crystal & case & method & remark & binding energy (positive if bound) relative to 2 separate atoms of interstitial F 5.4 Å into the amorphous InGa3Zn2O8 (Fermi level at the VBM of amorphous InGa3Zn2O8) [eV] \\
\hline
O vacancy with 2 added F atoms near the amorphous HfO$_2$/amorphous InGa$_3$Zn$_2$O$_8$ interface & depth in a-InGa$_3$Zn$_2$O$_8$ = 2.5 Å, relative to interface 1 & r²SCAN & one site in one model; includes a wider rearrangement of the stack; a lower structure may be missing; not checked against measurements & 1.98 \\